Calculated properties

Within LDA, Sr₃Zr₃In₂N₂ (strontium zirconium indium nitride) (space group No. 115) is found to have a theoretical band gap of 0.00 eV.
ordered Sn₀.₂₅Si₀.₇₅O₂ (space group No. 12) (at 9 GPa) was studied in HSE, where its theoretical band gap equals 5.75 eV.
Within HSE06@PBE, a free-standing 2D crystal of In₆TeSSe₄ (in-plane uniaxial ε = +3.2%, ⊥ shortest lattice translation, other dimensions kept constant) is found to have a theoretical band gap of 1.85 eV.
Cd₂SnSiN₄ (space group No. 7) (applied [010]–[001] shear of +1.5%) was studied in HSE06@PBE, where its theoretical band gap equals 1.61 eV.
2H-tungsten diselenide (under biaxial strain of +2.4% in the (0001) plane) was studied in GFN1-xTB (tight binding), where its theoretical band gap equals 1.30 eV. As measured, unstrained WSe2 (P63/mmc) has a band gap of 1.2 eV (indirect).
A sheet of HfZrSn2Se8 (+1.5% biaxial strain in its plane) was studied in GGA-PBEsol, where its theoretical band gap equals 0.00 eV.
wurtzite GaAs (space group P63mc) was studied in rVV10, where its theoretical band gap equals 0.00 eV. In the lab, GaAs (cubic, F-43m) shows a band gap of 1.42 eV (direct).
Within SCAN, ZnHgI4 (space group P-4m2) (+2.4% biaxial strain in the (001) plane) is found to have a theoretical band gap of 1.73 eV.